{"compound": "reaction Rh(EtCp)* → Rh* + (EtCp)* on Rh(111)", "method": "optB88-vdW//rev-vdW-DF2", "remark": "this method puts whole depositions too far uphill", "reaction energy for separately adsorbed reactants and products [eV]": 0.25}
{"compound": "W (110), bare", "system": "reaction pyrrole → NC4H4* + H* (by N-H scission), supercell area of 1.13 nm²", "method": "r²SCAN+rVV10", "remark": "not checked against measurements", "ΔE_r for forming the adsorbed products from the non-interacting reactants [eV]": -3.09}